Calculated properties

DFT-HSE06 gives antimony on the silicon site near the SiO<sub>2</sub>/Si<sub>3</sub>N<sub>4</sub> interface (1.3 Å deep in the a-SiO<sub>2</sub> layer measured from interface 2, bonded to 1 N and 3 O) (remark: one site in one model; this method missed its lab check) an effective correlation energy U_eff at charge state 0 of 0.77 eV.
DFT-HSE06 predicts that an O atom (bonded to 3 Hf at 2.02 to 2.08 Å; 2.7 Å from the defect's centre; 3.5 Å into the amorphous HfO2 from the interface) at an O vacancy (charge +2; 5.3 Å into the amorphous HfO2 from the interface) in a stack of HfO<sub>2</sub>/Si(001) interface (remark: one small model of the interface; includes a wider rearrangement of the stack; atoms move off their sites; the defect has rebonded away from its first site) has an IAO partial charge on O in the ground state of -0.73 e.
r²SCAN+rVV10 on rev-vdW-DF2 geometries predicts that an ordered monolayer of the sulfonic acid C10H5F17O3S (R-SO3H → RSO3* + H*, R = 1H,1H,2H,2H-perfluorodecyl, H* on a surface anion) on bare MgO(100) (3.25 molecules per nm², 2 per cell) (remark: this kind of calculation missed its lab check; such changes were mostly too negative) has a WF shift vs. uncoated substrate (flat-band vacuum-level step) of 1.73 eV.
LC-ωPBE-D3(BJ)/SMD//B3LYP-D4 gives the aqueous reaction SiF<sub>2</sub>NH(SiH<sub>2</sub>NH)<sub>3</sub> (ring cluster model of silicon nitride) + OH⁻ with Si–N cleavage at SiF<sub>2</sub>-NH (3 additional explicit water molecules, 1 M etchant, associative pathway, not the lowest path found) (remark: this method missed its lab check; ωB97M-V's Si-N barriers are far below those from measured etch rates) an overall free-energy barrier ΔG‡ (25 °C, largest climb from the reactants or any earlier minimum) of 60.8 kJ mol⁻¹.
LAK on r²SCAN geometries gives a Zn atom (bonded to 4 O; 3.10 Å from the defect) at an O vacancy with two H 2.7 and 4.2 Å away (charge +2; as one H on metal and a hydroxyl; the missing O was bonded to 3 Ga; the metals nearest to the vacant site are Ga at 2.0 Å, Ga at 2.1 Å, Ga at 2.4 Å, Ga at 2.8 Å and Ga at 3.4 Å) in amorphous gallium-zinc oxide (5:1 Ga:Zn) (remark: such values missed their lab check; a learned potential made the glass) an electric quadrupole interaction constant C_Q(⁶⁷Zn) of -12.2 MHz.
PBEsol on HSE06 geometries gives Ga on Al's site next to a vacancy of Al in alpha-Al2O3 (R-3c) (charge -2, spin 1/2, about C1 symmetry, nucleus: O with 3 Al at 1.77 to 1.85 Å, 2.71 Å from the atom with the most spin) a Fermi contact hyperfine coupling a<sub>iso</sub> of ¹⁷O of -3.08 MHz, an anisotropic ¹⁷O hyperfine coupling constant b (A∥ = a + 2b) of -5.99 MHz, a ¹⁷O quadrupolar coupling constant C<sub>Q</sub> of 3.65 MHz and a local spin population from Voronoi analysis of 0.036 electrons.
DFT-r2SCAN gives a Ga atom (bonded to 4 O; 3.91 Å from the defect) at an O vacancy with one H 3.4 Å away (charge -1; as H on metal; the missing O was bonded to 3 In and 1 Ga; the metals nearest to the vacant site are Ga at 1.5 Å, Zn at 1.9 Å, Ga at 2.2 Å, Zn at 3.2 Å and Ga at 3.3 Å) in amorphous InGaZnO4 (remark: not checked against measurements; a learned potential made the glass; metals trap two of the electrons, and in HSE06 such forms are almost never as stable as charge +1; without the cell's charged background, about 0.2 eV higher per unit of positive charge; with the core hole its sign may differ) an initial-state Ga 1s binding energy relative to the average for gallium in the defect-free film of -0.40 eV and an initial-state ΔBE(Ga 1s) vs. the same atom without the defect of -0.31 eV.
DFT-r2SCAN predicts that AlN in the flat-layer P6_3/mmc-type hexagonal structure (planarity imposed), with Be on 25% and Ti on 25% of cation sites (σ = 0, single SQS configuration, Al<sub>24</sub>Be<sub>12</sub>Ti<sub>12</sub>N<sub>48</sub>) (remark: not checked against measurements) has an energy relative to the wurtzite phase of 112.6 meV per formula unit.
PBEsol on HSE06 geometries predicts that interstitial H (charge -1; 7.9 Å into the Si0.5Ge0.5 from the interface; nearest its centre are H at 0.0 Å, Si at 1.6 Å and Si at 2.4 Å) in a stack of film of SiO<sub>2</sub> on (001) Si<sub>0.5</sub>Ge<sub>0.5</sub> fully strained to Si (remark: atoms' shifts narrowly missed their lab check; one small model of the interface; the alloy is an ordered stand-in) has a Si 2p ΔBE due to the defect (initial state, single atom, r = 4.4 Å from the defect centre) of -0.23 eV, a Ge 2p ΔBE due to the defect (initial state, single atom, r = 4.5 Å from the defect centre) of -0.20 eV and a Si 2p ΔBE due to the defect (initial state, single atom, r = 4.5 Å from the defect centre) of -0.24 eV.
PBEsol on HSE06 geometries gives Ni<sub>Al</sub> in wurtzite AlN (No. 186) (charge -2, spin 1/2, about Cs symmetry, nucleus: N with 3 Al at 1.82 Å and 1 Ni at 2.06 Å, 2.06 Å from the atom with the most spin) an isotropic hyperfine parameter A<sub>iso</sub> of ¹⁴N of 6.72 MHz, a nitrogen-14 anisotropic hyperfine parameter (A∥ − a)/2 of 2.82 MHz, a ¹⁴N quadrupole coupling constant e²qQ/h of 0.88 MHz and a local spin population from Voronoi analysis of 0.047 electrons.
r²SCAN on r²SCAN+rVV10 geometries gives a C atom (in C4H10AlO; bonded to 3 H and Al) of reacted AlMe2(OiPr) (split into C4H10AlO (on Ga and O) and CH3 (on Ga)) on pristine β-Ga<sub>2</sub>O<sub>3</sub>(010) (surface coverage 0.73 nm⁻²) (remark: the surface is metastable, as it has a lower form; other products may be lower) a C Bader charge (ground state) of -0.73 e, a QTAIM charge of C in the presence of the core hole, including the hole's charge of -1.36 e and an extra electrons in the adsorbate's Bader volumes with the core hole relative to the ground state (overestimate of charge transfer) of 0.12.
LC-ωPBE-D3(BJ)/SMD//B3LYP-D4 gives attack by H<sub>2</sub>O<sub>2</sub>, with retention of its O–O bond, that ruptures the Ti–O bond of a Ti(OH)<sub>2</sub>F-OTi(OH)<sub>3</sub> cluster representing TiO<sub>2</sub> in aqueous medium (microsolvated by 3 additional H2O, etchant at 1 M, associative route (new group binds the metal first), not the lowest identified) (remark: this method missed its lab check; the metal has fewer neighbors than in many solids, so may react far more easily than its film; the metal may hold too few waters; ωB97M-V's barriers on metals are below measured ones; forms with a further bridge, which can be much lower, were left out) an overall free-energy barrier ΔG‡ (25 °C, largest climb from the reactants or any earlier minimum) of 46.9 kJ mol⁻¹.
ωB97X-D3(BJ) predicts that the pre-reactive complex for gas-phase ligand exchange between SnCl<sub>2</sub> and SiH<sub>2</sub>I<sub>2</sub> to form SnClI and SiH<sub>2</sub>ClI (singlet state) has a Si–Cl distance (bond formed in the reaction) of 3.30 Å and a silicon-chlorine bond order from Mayer analysis for the bond that the reaction forms of 0.08.
LAK on r²SCAN geometries gives an O atom (bonded to 3 In and 1 Ga at 1.92 to 2.43 Å) in amorphous In-Ga-Zn-O (In:Ga:Zn = 3:2:1) (quenched, defect-free, sample ID 7) (remark: such values missed their lab check; a learned potential made the glass) a C_Q (e²qQ/h) of ¹⁷O of -2.91 MHz.
DFT-r2SCAN predicts that a Ga atom (with a share of the trapped electrons; neighbours O at 1.87, 1.87 and 1.88 Å; nearest metal In at 2.66 Å; 1.64 Å from the defect) at an O vacancy (charge 0; the missing O was bonded to 2 In and 2 Ga; nearest metals Ga at 1.6 Å, In at 1.8 Å, In at 2.5 Å, Ga at 2.8 Å and Zn at 2.9 Å) in amorphous In-Ga-Zn-O (In:Ga:Zn = 2:3:1) (remark: such values missed their lab check; a learned potential made the glass; the sign means little, as η is near 1) has a ⁷¹Ga quadrupole coupling constant (C_Q) of -16.3 MHz and an asymmetry η<sub>Q</sub> of the quadrupole coupling tensor of 0.92.
r²SCAN+rVV10 predicts that an O atom (in a molecule with no bond to the surface; bonded to H and C; donating an H bond to O) of intact adsorbed EtCOOH on α-cristobalite SiO2(101) with 2.4 OSiMe3 and 2.4 OH per nm² (coverage 0.61 per nm²) (remark: one of several forms of this termination; at best metastable, as a reacted form is lower) has a bond length d(O-H) of 0.99 Å, a bond length d(O-C) of 1.33 Å, a donated H-bond length (H···O) of 1.70 Å and a height relative to the topmost heavy atom of the surface before adsorption of -0.9 Å.
binary-encounter-Bethe (BEB) theory on Hartree-Fock orbitals with an ωB97M-V threshold gives gaseous Sc(NHMe)3 (name: tris(methylamido)scandium) (remark: not checked against measurements) a total electron-impact ionization cross section at 70 eV of 19.6 Å², a total electron-impact ionization cross section at 100 eV of 19.1 Å², a total electron-impact ionization cross section at 200 eV of 15.3 Å², a total electron-impact ionization cross section at 500 eV of 9.04 Å² and a total electron-impact ionization cross section at 1000 eV of 5.49 Å².
optB88-vdW//rev-vdW-DF2 gives Al(C<sub>2</sub>H<sub>5</sub>)<sub>3</sub>/Al<sub>3</sub>Sc(111) (Al/Sc termination, acac precoverage 2.5 × 10¹⁴ cm⁻²) (2.03 nm² cell, acac: acetylacetonate) (remark: the same calculation in rev-vdW-DF2 missed its lab check on clean surfaces; the clean surface's cell may differ in width) a weakening of adsorption relative to the clean surface (positive if weaker) of 0.07 eV.
r²SCAN+rVV10 predicts that the ligand transfer F* + SiCl4 → Cl* + SiFCl3, which hands Cl to a top Zr atom (originally bonded to 6 F; already with 1 Cl in place of as many F) on (100) crystal plane of beta-phase ZrF<sub>4</sub>, as a surface (in-plane supercell area: 1.54 nm2) (remark: not checked against measurements) has a ΔE<sub>ads</sub> before reaction (negative if bound) of -0.55 eV, a reaction energy ΔE = E(separated products) − E(separated reactants) of -0.06 eV, a ΔE from separated reactants to adsorbed products, prior to desorption of -0.51 eV and an E<sub>des</sub> of the gaseous product of 0.45 eV.
DFT-r2SCAN predicts that Be on Mo's site in amorphous Mo2C (mean over sites) (remark: not checked against measurements; a learned potential made the glass) has an energy of substitution with Be and Mo chemical potentials taken from the bulk elements of 0.25 eV.
DFT-r2SCAN predicts that Sb diffusion along the symmetric tilt grain boundary of hcp Ru with boundary plane (11-22) and tilt axis [1-100] (remark: this method missed its lab check) has an E<sub>m</sub>(Sb_Ru–V_Ru) along [1-100] of 2.16 eV and an E<sub>m</sub>(Sb_Ru–V_Ru) along [11-2-3] of 1.80 eV.
DFT-HSE06 predicts that Mg<sub>Si</sub> in 3C-SiC (No. 216) (3C polytype, charge -1, spin 1/2, about C3v symmetry, nucleus: C with 3 Si at 1.82 to 1.83 Å and 1 Mg at 2.06 Å, 3.44 Å from the atom with the most spin, mean of 3 alike) has a ¹³C isotropic hyperfine parameter a<sub>iso</sub> of 4.99 MHz, a b(¹³C) (where A∥ = a + 2b) of 4.14 MHz, a local spin population from Voronoi analysis of 0.037 electrons, a PAW-sphere s spin population of the atom of 0.001 electrons and a p-projected spin magnetization within the atom's PAW sphere of 0.022 electrons.
r²SCAN+rVV10 gives the reaction GeH3Cl(g) → GeH3* + Cl* (dissociative adsorption) at neighbouring atoms of two dimers in one row (bare Si and bare Si) on otherwise H-covered Si(001)-2×1 (2.36 nm² cell) a transition-state interatomic distance of the Ge–Si bond made in the reaction of 3.23 Å, a transition-state interatomic distance of the Cl–Si bond made in the reaction of 2.26 Å, a d(Ge–Cl) at the TS (bond cleaved) of 2.41 Å and a lower bound on the imaginary vibrational wavenumber of the transition state of 198 cm-1.
DFT-r2SCAN gives an O atom (bonded to 2 In and 1 Zn; 3.10 Å from the defect) at an O vacancy (charge 0; the missing O was bonded to 1 In and 3 Zn; nearest metals Zn at 1.6 Å, Zn at 1.8 Å, Zn at 1.8 Å, In at 2.6 Å and Zn at 3.1 Å) in amorphous indium-zinc oxide (1:3 In:Zn) (remark: not checked against measurements; a learned potential made the glass; with the core hole its sign may differ) an initial-state O 1s binding energy relative to the average for oxygen in the defect-free film of -0.57 eV and an initial-state ΔBE(O 1s) vs. the same atom without the defect of 0.14 eV.
ωB97M-V/C-PCM//B3LYP-D4 gives the aqueous cleavage of the Si-C bond of SiF<sub>3</sub>-C<sub>6</sub>H<sub>5</sub> (a cluster model of a low-k film, as made or after a plasma) by F⁻ (microsolvated by 3 extra waters, 1 mol/L etchant, associative route) (remark: this method missed its lab check; the change with temperature is unreliable) a lg(k/s⁻¹) per bond from Eyring theory at 80 °C and c(etchant) = 1 mol/L of -3.9.
rev-vdW-DF2 predicts that SiH<sub>2</sub>I adsorbate on RhSi(011) in the MnP structure type (axis setting b < a < c), Si-terminated and precovered with 12.6 Si atoms per nm² (periodic surface cell of 1.58 square nanometres) (remark: the search may have missed a lower arrangement of the layer) has a Bader net charge Q<sub>ads</sub> of -0.05 e, an adsorption-induced work function change of 0.02 eV and a largest harmonic frequency of the adsorbed species of 2149 cm-1.
r²SCAN+rVV10 gives the removal of one surface atom as TiF3(g) on rearranged bare-surface C54-TiSi<sub>2</sub>(001) with 30.6 F atoms per nm² adsorbed (in-plane supercell area: 1.57 nm2) (remark: not checked against measurements; a rebuilt layer, which a real surface needn't reach; an upper bound; r2SCAN+rVV10's magnetism here may be an artefact) a ΔE<sub>rem</sub> (minimum over sites found, any ligands supplied by the surface) of 2.08 eV.
binary-encounter-Bethe (BEB) theory on G0W0 levels//ωB97X-D3(BJ) predicts that gaseous CH3CF2 (name: 1,1-difluoroethyl radical) (remark: not checked against measurements) has an electron energy at the ionization cross section maximum of 99 eV.
transition-state theory with Eckart tunneling on PW6B95-D3(BJ)//ωB97X-D3(BJ) gives gas-phase silyl group transfer between CrO<sub>2</sub>Cl<sub>2</sub> and Si<sub>2</sub>Cl<sub>6</sub> producing CrO<sub>2</sub>(SiCl<sub>3</sub>)Cl and SiCl<sub>4</sub> (remark: not checked against measurements) a log₁₀[k<sub>∞</sub>(100 °C)/(cm³ molec⁻¹ s⁻¹)] of -43.3, a log₁₀[k<sub>∞</sub>(200 °C)/(cm³ molec⁻¹ s⁻¹)] of -37.4, a log₁₀[k<sub>∞</sub>(300 °C)/(cm³ molec⁻¹ s⁻¹)] of -33.6 and a log₁₀[k<sub>∞</sub>(400 °C)/(cm³ molec⁻¹ s⁻¹)] of -30.8.
LAK on r²SCAN geometries predicts that an O atom (bonded to 1 In and 3 Zn; 3.51 Å from the defect) at interstitial H (charge -1; as a hydroxyl; nearest metals Zn at 2.5 Å, Zn at 2.6 Å, Zn at 2.6 Å, Zn at 2.7 Å and In at 2.7 Å) in amorphous In-Zn oxide (In:Zn = 1:5) (remark: such values missed their lab check; a learned potential made the glass; it may ionize in a larger cell; metals trap two of the electrons, and in HSE06 such forms are almost never as stable as charge +1; includes a lasting rearrangement of the glass) has a C_Q (e²qQ/h) of ¹⁷O of 1.73 MHz.
binary-encounter-Bethe (BEB) theory on G0W0 levels//ωB97X-D3(BJ) gives gaseous Zn(GeH3)Cl (name: chloro(germyl)zinc) (remark: not checked against measurements) a total electron-impact ionization cross section at 12 eV of 0.379 Å², a total electron-impact ionization cross section at 15 eV of 2.16 Å², a total electron-impact ionization cross section at 20 eV of 4.89 Å², a total electron-impact ionization cross section at 30 eV of 8.41 Å², a total electron-impact ionization cross section at 50 eV of 10.8 Å² and a total electron-impact ionization cross section at 70 eV of 11.2 Å².
harmonic transition-state theory on RPBE//rev-vdW-DF2 predicts that the reaction Ir(C2H4)2(Cp)* → Ir(C2H4)(Cp)* + C2H4* on Ir(111) precovered with 3.7 NH per nm² (periodic surface cell of 1.61 square nanometres) (remark: the layer has a lower arrangement that the search missed; the search may have missed a lower arrangement of the layer; a lower path, on which other bonds change too, may exist; DFT didn't follow the whole path; may be too fast, as any rise to the separated fragments isn't counted) has a log10(k<sub>f</sub>/s⁻¹) at 200 °C of -12.5, a log10(k<sub>f</sub>/s⁻¹) at 300 °C of -8.2, a log10(k<sub>f</sub>/s⁻¹) at 400 °C of -5.2 and a log10(reaction probability per collision from the gas) at 300 °C, site blocking by the layer ignored of -27.2.